Simulation summary

Within r²SCAN+U+rVV10, TlNiFe2Cl8 (Cm) is found to have an electron m* (∥ b) of 9.6 m_e and a me* along a of 11 m_e.

Within DFT-r2SCAN, AlGaIr2 (No. 225) is found to have a bare Drude plasma energy of 4.56 eV, a ħω of the lowest plasmon of 20.04 eV, a solar absorptance of an opaque sample of 49 %, a T_lum (film thickness 10 nm) of 31 % and a mean interband ε″ (800–2500 nm) of 23.

Within DFT-r2SCAN, Pd6Sn2S (P-62m) is found to have an absorptive part of the interband relative permittivity at 3 eV of 10 and an absorptive part of the interband relative permittivity at 5 eV of 5.5.

Within DFT-HSE06, Ag2PbTiF8 (P2/m) is found to have a theoretical energy gap of 3.52 eV.

Within DFT-r2SCAN, Pt14MnCr (No. 123) is found to have a formation energy of -0.22 eV atom⁻¹.

Mn3FeNi12 (P4/mmm) was studied in DFT-r2SCAN, where its mean atomic volume equals 11.1 A^3/atom.

PtNi8Sc3 (No. 160) was studied in DFT-r2SCAN, where its shortest Ni–Ni bond length equals 2.37 angstrom, its Sc–Ni nearest-neighbor distance equals 2.69 angstrom and its Ni–Pt nearest-neighbor distance equals 2.74 angstrom.

Ti2Sn (Cmcm) was studied in DFT-r2SCAN, where its real part of the relative permittivity at 633 nm equals 2.1 and its ε″(633 nm) equals 21.

ZnIrMgSr (No. 160) was studied in DFT-r2SCAN, where its density of states at the Fermi level with spin-orbit coupling equals 0.53 per eV per atom.

Within r²SCAN+U, PuLiRb2Br5 (No. 36) is found to have a net magnetization of 0.67 μ_B/atom.

Within r²SCAN+rVV10, BiAlBa2Sb (No. 59) is found to have a shear elastic modulus of 14.9 GPa, a Young modulus of 38.4 GPa, a ν of 0.29, a mass per unit volume of 5.54 g/cm³, a hydrostatic bulk modulus of 29.9 GPa and an AU of 0.29.

PdTlLi2Br6 (No. 2) was studied in DFT-HSE06, where its magnitude of the largest Pd magnetic moment within atomic spheres equals 0.50 Bohr magnetons and its magnitude of the largest Br magnetic moment within atomic spheres equals 0.13 Bohr magnetons.

Within r²SCAN+rVV10, VNi2S3 (No. 11) (remark: metallic, and in good metals electrons carry most of the heat) is found to have a B/G ratio of 1.67, a longitudinal sound velocity vL of 4.17 km/s, a transverse speed of sound of 2.41 km/s, an average acoustic velocity of 2.67 km/s, a T_Debye of 315 K and a minimum lattice contribution to the thermal conductivity of 0.78 W/(m K).

IrVI6 (P-31m) was studied in r²SCAN+U+rVV10, where its electron band mass equals 2.50 m_e.

Within DFT-r2SCAN, Rh5IrGa6 (Immm) is found to have a Rh 4d PDOS per atom integrated over occupied states of 8.4, a normalized first moment of the occupied Rh 4d projected density of states about EF of -3.30 eV, an Ir 5d PDOS per atom integrated over occupied states of 8.1, a normalized first moment of the occupied Ir 5d projected density of states about EF of -3.59 eV, a Ga 4s PDOS per atom integrated over occupied states of 1.0 and a normalized first moment of the occupied Ga 4s projected density of states about EF of -8.40 eV.

Within DFT-r2SCAN, Fe7Nb2Ta4 (No. 166) is found to have a Ta 5d PDOS per atom integrated over occupied states of 4.1, a normalized first moment of the occupied Ta 5d projected density of states about EF of -2.30 eV, a Nb 4d PDOS per atom integrated over occupied states of 4.4, a normalized first moment of the occupied Nb 4d projected density of states about EF of -2.19 eV, a Fe 3d PDOS per atom integrated over occupied states of 6.7 and a normalized first moment of the occupied Fe 3d projected density of states about EF of -2.57 eV.